First-principles data

* Mo3NbS8 (Imm2), (010) in-plane biaxial strain of +0.8%: PBE+D3(BJ) a 3.217 Å, lattice constant b 23.80 Å, c-axis length 5.575 Å, ρ_calc 4.957 g/cc, mean NN distance 2.414 Å, shortest center-to-vertex distance in the Nb coordination polyhedron 2.440 Å
* La5YO9 (R3), +1.2% biaxial strain in the (0001) plane: PBE a 6.829 Å, c-axis length 18.15 Å, ρ_calc 6.302 g/cc, mean NN distance 2.391 Å, shortest center-to-vertex distance in the La coordination polyhedron 2.369 Å, maximum first-shell bond length around lanthanum 2.775 Å